Computed values

We ran HSE06 hybrid DFT on (V_O + H) near the interface of cation-terminated In0.5Ga0.5As(001) with overlying Al2O3 (0.1 Å inside In0.5Ga0.5As from interface 1, the cation-terminated top In0.5Ga0.5As (001) surface capped by Al2O3) (remark: one site in one model; one charge is only metastable; the passivant doesn't stay bonded at the defect; includes a wider rearrangement of the stack; this method missed its lab check) and found that its +3/+1 CTL relative to the In0.5Ga0.5As VBM is -0.59 eV. When an In vacancy near the interface of pseudomorphic In0.5Ga0.5As on InP(001) (0.8 Å into the InP from interface 1, at a site bonded to 2 As + 2 P) is calculated with r2SCAN meta-GGA (remark: one site in one model; one charge is only metastable; the defect moves or rebonds away from this site; a broken-symmetry spin state; the same calculation in HSE06 missed its lab check), the 0/-1 CTL relative to the In0.5Ga0.5As VBM is 0.22 eV.